Calculated properties

According to DFT-PBEsol, Rb2Na2ZrS3Se [P1] has an average volume per atom of 34.9 Å³/atom. According to DFT-HSE06, In2PAs [P3m1] (on the lattice of In2PSb) has a calculated minimum direct energy gap of 0.154 eV. According to DFT-r2SCAN, W4MoC5 [Amm2] has an intrinsic resistivity at 300 K of 12.1 μΩ·cm. At the DD-RSH-CAM level, Lu2Pb2O7 [Fd-3m] shows a calculated minimum direct energy gap of 3.062 eV. According to HSE12s, Ti3Cu4Si2 [P-62m] (at the lattice parameters of Ti3Cu4Ge2) has a calculated Eg of 0.00 eV. At the DFT-HSE06 level, ScAgCr2O8 [I-4m2] (at 7.5 gigapascals) shows a calculated Eg of 1.69 eV. At the DFT-HSE06 level, Cd3Se2Te [P3m1] (-1.5% biaxial strain parallel to (0001)) shows an out-of-plane strain ε⊥ for the (0001) orientation of 1.236 %. At the rSCAN level, Sc2CuZn3 [R-3m] shows a DOS within ~0.2 eV of EF of 0.595 states/eV per atom.